Computed values

Crystal; Case; Functional; Hirshfeld charge on each F atom [e]; Least positive Hirshfeld charge on one C atom [e]; Most positive Hirshfeld charge on one C atom [e]; Hirshfeld spin population on each F atom; Lowest Hirshfeld spin population on one C atom; Highest Hirshfeld spin population on one C atom
gaseous CF2=C=CF2⁻; doublet, anion of: tetrafluoroallene; ωB97X-D3(BJ); -0.15; -0.42; 0.01; 0.06; -0.04; 0.40